First-principles data

crystal	space group	system	theory	remark	result
Ca3SiO	Imma	Ti substituting for Ca (11-fold site), 8.33% Ti	PBE0-1/3	doubtful: the moment doesn't fit the electron count, so bands are partly filled on this k-mesh	calculated E_gap (HOMO-LUMO) 0.000 eV; total spin moment per cell 1 μB; highest spin magnetic moment among all atomic sites 0.950 μB
ZnGaBi	F-43m	neutral Ga vacancy, 24-atom cell	WC	-	calculated E_gap (HOMO-LUMO) 0.000 eV
Zn2HgS2Te	Imm2, orthorhombic	-	BEEF-vdW	-	calculated E_gap (HOMO-LUMO) 0.172 eV
MnMgRb2F6	P4/mmm, tetragonal	neutral point defect Mn_i, 30-atom supercell	HSE06 hybrid DFT	not the ground state	calculated E_gap (HOMO-LUMO) 1.411 eV; total spin moment per cell 18 μB; highest spin magnetic moment among all atomic sites 4.447 μB
Sn3ZrS8	P-3m1, trigonal	point defect Br_S (site 4 of 4), 1 in every 24 substituted	rev-vdW-DF2	-	calculated E_gap (HOMO-LUMO) 0.000 eV
pyrochlore calcium pyroantimonate	-	-	GGA-PBEsol	-	calculated E_gap (HOMO-LUMO) 0.000 eV
InK3Br4	I4/mmm, tetragonal	neutral point defect V_Br (next to 1 In and 5 K), 32-atom supercell	DD-PBE0	-	calculated E_gap (HOMO-LUMO) 2.022 eV; total spin moment per cell 1 μB; highest spin magnetic moment among all atomic sites 0.252 μB
Ga2SeTe2	Cc, monoclinic	point defect P_Se, 1 in every 6 substituted	DFT-LDA	-	calculated E_gap (HOMO-LUMO) 0.020 eV
Ru6Y4SiGe9	P-1, triclinic	pair in the close arrangement	HSE12s	-	calculated E_gap (HOMO-LUMO) 0.000 eV
scheelite-type zirconium silicate	-	point defect Re_Zr, 1 in every 8 substituted	HSE12s	-	calculated E_gap (HOMO-LUMO) 3.289 eV; total spin moment per cell 1 μB; highest spin magnetic moment among all atomic sites 0.668 μB
Hg3SSe2	Cm, monoclinic	point defect In_Hg (next to 1 S and 3 Se), 1 in every 18 substituted	MS-PBEl	-	calculated E_gap (HOMO-LUMO) 0.000 eV
In6P2As3Sb	C2, monoclinic	-	GGA-PBEsol	-	calculated E_gap (HOMO-LUMO) 0.025 eV
titanium monotelluride	I4_1md, tetragonal	neutral point defect C_i, 36-atom supercell	r2SCAN meta-GGA	-	calculated E_gap (HOMO-LUMO) 0.000 eV
monoclinic zinc tungstate	-	point defect Mn_W, 1 in every 4 substituted	r2SCAN meta-GGA	-	calculated E_gap (HOMO-LUMO) 0.187 eV
yttrium oxyorthogermanate	C2/c, monoclinic	point defect Si_O (site 5 of 5), 1 in every 20 substituted	GW (G₀W₀@r2SCAN)	-	calculated E_gap (HOMO-LUMO) 2.623 eV
Mo2W2S5Te3	P3m1, trigonal	neutral point defect V_Te (site 3 of 3), 48-atom supercell	GGA-PBEsol	-	calculated E_gap (HOMO-LUMO) 0.000 eV
Al4In2N3P3	P3m1, trigonal	neutral point defect V_Al (site 3 of 4), 48-atom supercell	GGA-PBEsol	-	calculated E_gap (HOMO-LUMO) 0.000 eV
cadmium silicon phosphide	I-42d, tetragonal	point defect Sb_Cd, 1 in every 8 substituted	HSE06 hybrid DFT	-	calculated E_gap (HOMO-LUMO) 0.000 eV
hexagonal molybdenum disilicide	-	-	WC	-	calculated E_gap (HOMO-LUMO) 0.039 eV
SnPbS2	P1, triclinic	point defect I_S (site 2 of 6), 1 in every 12 substituted	HSE06 hybrid DFT	-	calculated E_gap (HOMO-LUMO) 0.000 eV
tantalum pentoxide	Cmmm, orthorhombic	point defect Mo_Ta, Mo doping level: 8.33%	DD-RSH-CAM	-	calculated E_gap (HOMO-LUMO) 3.318 eV; total spin moment per cell 1 μB; highest spin magnetic moment among all atomic sites 0.621 μB
BiAlCa2O6	P2_1/c, monoclinic	point defect Sn_Bi, 1 in every 4 substituted	HSE06 hybrid DFT	-	calculated E_gap (HOMO-LUMO) 0.341 eV; total spin moment per cell 1 μB; highest spin magnetic moment among all atomic sites 0.222 μB
Ga5N2P3	Cm	neutral Ga vacancy (site 5 of 5), 30-atom cell	r2SCAN meta-GGA	-	calculated E_gap (HOMO-LUMO) 0.000 eV
B-vanadium pentoxide	-	point defect Cl_O (site 1 of 3), Cl doping level: 5%	HSE06 hybrid DFT	-	calculated E_gap (HOMO-LUMO) 1.293 eV; total spin moment per cell 1 μB; highest spin magnetic moment among all atomic sites 0.697 μB
Rb4Au2SbBi	Amm2, orthorhombic	neutral point defect Au_Sb, 32-atom supercell	r2SCAN+D3(BJ)	-	calculated E_gap (HOMO-LUMO) 0.000 eV
TaO2F	Imma	Ti substituting for Ta, 1 in 8	PBEsol0	doubtful: the cell isn't fully relaxed	calculated E_gap (HOMO-LUMO) 0.000 eV; total spin moment per cell 1 μB; highest spin magnetic moment among all atomic sites 0.266 μB
GeSi7	I-42m, tetragonal	neutral point defect V_Ge, 32-atom supercell	GGA-PBEsol	-	calculated E_gap (HOMO-LUMO) 0.000 eV
Nb6Mg3O11	P-3m1, trigonal	point defect Li_Nb, 1 in every 12 substituted	r2SCAN+D3(BJ)-ATM	-	calculated E_gap (HOMO-LUMO) 0.000 eV
Hg3CdS2Te2	R3m, rhombohedral	neutral point defect Hg_Cd, 32-atom supercell	GGA-PBEsol	-	calculated E_gap (HOMO-LUMO) 0.000 eV
PtSn3S4Se4	P3m1, trigonal	neutral point defect V_Pt, 48-atom supercell	GGA-PBEsol	doubtful: the moment doesn't fit the electron count, so bands are partly filled on this k-mesh	calculated E_gap (HOMO-LUMO) 0.000 eV
BaSi2	P4332	-	WC	-	calculated E_gap (HOMO-LUMO) 0.134 eV
NaNiSO4F	C2/c	neutral F vacancy, 32-atom cell	HSE06 hybrid DFT	not the ground state	calculated E_gap (HOMO-LUMO) 2.292 eV; total spin moment per cell 7 μB; highest spin magnetic moment among all atomic sites 1.773 μB